Simulation summary

At the r²SCAN+U level, Zn₂Ni₃TeO₈ in R3̄m, no. 166 shows an E_f of -1.4 eV/atom. At the r²SCAN+D3 level, Ti2NbH2 in I4/mmm shows an E_f of -0.3 eV/atom. At the r2SCAN level, Li₈Fe₃N₆ in Ibam, no. 72 shows an E_f of -0.5 eV/atom. At the r2SCAN level, ErIr₃B₂ in P6/mmm, no. 191 shows an E_f of -0.8 eV/atom. According to r2SCAN, RbBaAs in P6₃/mmc, no. 194 has an E_f of -1.0 eV/atom. According to r2SCAN, Fe₃Co₃Pd₂ in R3̄m, no. 166 has an E_f of 0.0 eV/atom. At the r2SCAN level, ZrTi2Ni9 in R-3m shows an E_f of -0.4 eV/atom. At the HSEsol level, Cs2PbF6 in Fm-3m shows an E_f of -2.5 eV/atom. According to r2SCAN, CaIn₄ in I4/mmm, no. 139 has an E_f of -0.3 eV/atom. At the rev-vdW-DF2 level, BSF in P3m1, no. 156 shows an E_f of -1.5 eV/atom. At the r2SCAN level, Co3Se2S in Pmmn shows an E_f of -0.3 eV/atom. According to PBE, ScHf₃Ni₂ in Fmm2, no. 42 has an E_f of -0.3 eV/atom. At the r²SCAN+U level, Li₃Mn₂OsO₆ in C2/m, no. 12 shows an E_f of -1.9 eV/atom. At the r2SCAN level, V₂Be₃B in P6₃/mmc, no. 194 shows an E_f of -0.3 eV/atom. At the r2SCAN level, TaNi6In in P4/mmm shows an E_f of -0.2 eV/atom. According to r2SCAN, NaAl₂F₇ in Imma, no. 74 has an E_f of -3.7 eV/atom.